r2SCAN+rVV10 run on Ca2Ag2Sn2Te5 (P-3m1), gap: HSE06, wavelength: 589, thickness: 500 finished: theoretical Kane energy parameter of the lowest vertical band-to-band transition = 0.71 eV
r2SCAN+rVV10 run on rock-salt baria (Fm-3m), gap: HSE06, wavelength: 589, thickness: 500 finished: theoretical Kane energy parameter of the lowest vertical band-to-band transition = 0.00 eV
r2SCAN+rVV10 run on Ba2NI (R-3m) finished: theoretical Kane energy parameter of the lowest vertical band-to-band transition = 0.01 eV
r2SCAN+rVV10 run on demicheleite-(I) (BiSI) (Pnma) finished: theoretical Kane energy parameter of the lowest vertical band-to-band transition = 1.24 eV, theoretical offset of the absorption edge above Eg = 0.03 eV
r2SCAN run on hexagonal BaTiO3 (P63/mmc) finished: theoretical Kane energy parameter of the lowest vertical band-to-band transition = 0.00 eV
r2SCAN+rVV10 run on NaAsTe2 (R-3m) finished: theoretical Kane energy parameter of the lowest vertical band-to-band transition = 2.85 eV
r2SCAN+rVV10 run on YCuSe2 (P3m1) finished: theoretical Kane energy parameter of the lowest vertical band-to-band transition = 4.82 eV
r2SCAN run on Rb4(TeO3)Te (P3m1) finished: theoretical Kane energy parameter of the lowest vertical band-to-band transition = 0.50 eV
r2SCAN run on AlWO4 (C2/m), gap: HSE06, wavelength: 589, thickness: 500 finished: theoretical Kane energy parameter of the lowest vertical band-to-band transition = 0.00 eV
r2SCAN run on ZnSiSb2 (I-42d) finished: theoretical Kane energy parameter of the lowest vertical band-to-band transition = 5.45 eV, theoretical offset of the absorption edge above Eg = 0.29 eV
r2SCAN+rVV10 run on MgCl2 (anhydrous magnesium chloride) (Pnma), gap: HSE06, wavelength: 589, thickness: 500 finished: theoretical Kane energy parameter of the lowest vertical band-to-band transition = 0.00 eV
r2SCAN run on Mo2Sb3O9(BO3) (P1), gap: G0W0, wavelength: 589, thickness: 500 finished: theoretical Kane energy parameter of the lowest vertical band-to-band transition = 0.06 eV
r2SCAN run on Li2Ge3ON4 (Cm), gap: HSE06, wavelength: 589, thickness: 500 finished: theoretical Kane energy parameter of the lowest vertical band-to-band transition = 0.95 eV
r2SCAN+rVV10 run on K2SiAs2 (Ibam) finished: theoretical Kane energy parameter of the lowest vertical band-to-band transition = 0.37 eV
r2SCAN+rVV10 run on SrNb2WSe6 (P-62m) finished: theoretical Kane energy parameter of the lowest vertical band-to-band transition = 2.89 eV, theoretical offset of the absorption edge above Eg = 0.13 eV
r2SCAN run on Ca2NBr (R-3m) finished: theoretical Kane energy parameter of the lowest vertical band-to-band transition = 0.46 eV
r2SCAN+rVV10 run on beta-gallium sesquioxide finished: theoretical Kane energy parameter of the lowest vertical band-to-band transition = 2.48 eV
r2SCAN run on CsF3 (Pa-3) finished: theoretical Kane energy parameter of the lowest vertical band-to-band transition = 0.00 eV
r2SCAN run on ordered K0.5Na0.5B5C (I4mm), gap: G0W0, wavelength: 1550, thickness: 500 finished: theoretical Kane energy parameter of the lowest vertical band-to-band transition = 0.00 eV
r2SCAN+rVV10 run on delafossite CuInO2 (R-3m) finished: theoretical Kane energy parameter of the lowest vertical band-to-band transition = 0.00 eV
r2SCAN+rVV10 run on Ca2P2Se6 (P21/c) finished: theoretical Kane energy parameter of the lowest vertical band-to-band transition = 0.25 eV
r2SCAN run on Tl2PtBr4 (I4/mmm), gap: HSE06, wavelength: 589, thickness: 500 finished: theoretical Kane energy parameter of the lowest vertical band-to-band transition = 0.00 eV
r2SCAN+rVV10 run on Cs2Ag3I7 (Pm) finished: theoretical Kane energy parameter of the lowest vertical band-to-band transition = 0.01 eV
r2SCAN+rVV10 run on Li4(I2)(TeO3)2 (P21/c) finished: theoretical Kane energy parameter of the lowest vertical band-to-band transition = 0.13 eV
r2SCAN run on Rb3BN2 (C2/c), gap: HSE06, wavelength: 589, thickness: 500 finished: theoretical Kane energy parameter of the lowest vertical band-to-band transition = 0.00 eV
r2SCAN+rVV10 run on LiSbS2 (Cc) finished: theoretical Kane energy parameter of the lowest vertical band-to-band transition = 1.20 eV, theoretical offset of the absorption edge above Eg = 0.04 eV
r2SCAN+rVV10 run on monoclinic GaTe (C2/m), gap: HSE06, wavelength: 589, thickness: 500 finished: theoretical Kane energy parameter of the lowest vertical band-to-band transition = 0.44 eV
r2SCAN run on Mg2TaN3 (C2/c) finished: theoretical Kane energy parameter of the lowest vertical band-to-band transition = 0.21 eV
r2SCAN run on LuYS3 (Cmcm) finished: theoretical Kane energy parameter of the lowest vertical band-to-band transition = 0.00 eV
r2SCAN run on KCa4Ta3S12 (I-42d) finished: theoretical Kane energy parameter of the lowest vertical band-to-band transition = 0.42 eV
r2SCAN run on La2TiO4S (Imm2) finished: theoretical Kane energy parameter of the lowest vertical band-to-band transition = 0.08 eV
r2SCAN run on BiScKr2F6 (Fm-3m), gap: HSE06, wavelength: 193, thickness: 500 finished: theoretical Kane energy parameter of the lowest vertical band-to-band transition = 5.38 eV